crystal  system  theory  remark  isotropic part of the zinc-67 hyperfine coupling [MHz]  axial hyperfine parameter b(⁶⁷Zn) (where A∥ = a + 2b) [MHz]
wurtzite ZnO  potassium-for-zinc substitution, charge 0, spin 1/2, about Cs symmetry, nucleus: Zn with 4 O at 1.95 to 1.98 Å, 4.67 Å from the atom with the most spin, mean of 2 alike  DD-PBE0 on HSE06 geometries  the isotropic part lacks core polarization  -2.42  0.54